Calculated properties

rhombohedral bismuth iodide [R-3, rhombohedral] / a calculation of effective masses (r²SCAN on HSE06+D3's structure, without spin-orbit coupling) / mean hole mass 1.48 mₑ / density-of-states mass of the electrons 1.63 mₑ / electron mass in the lightest direction 0.57 mₑ / electron mass in the heaviest direction 2.02 mₑ / electrons' distance to the next band at their edge 0.25 eV / density-of-states mass of the holes 5.09 mₑ
Cs2PoI6 [Fm-3m] / HSE06 / computed band gap 2.18 eV
YZrN2 [I41/amd] / isotropic Eliashberg theory in PBEsol / superconducting temperature by isotropic Eliashberg theory 3.7 K
Na2KBP2 [I4/mmm, tetragonal] / r²SCANh / net moment 0.00 μB per atom
HfMgTl2S4 [C2/c, monoclinic] / r²SCAN+rVV10 / hole mass in the heaviest direction 0.85 mₑ / holes' distance to the next band at their edge 1.01 eV / electrons' least distance to the next band, among the states near their edge 0.00 eV / holes' least distance to the next band, among the states near their edge 0.90 eV
ordered Ga0.125Al0.875 [P4/mmm, tetragonal] / r2SCAN / energy above competing phases 27 meV/atom / states at Fermi level 0.34 per eV per atom
Pd2CuSb [Fm-3m] / r2SCAN / energy of formation -0.28 eV per atom
Sr2SnSe4 [Ama2] / r²SCAN+rVV10 / volume 31.3 Å³ per atom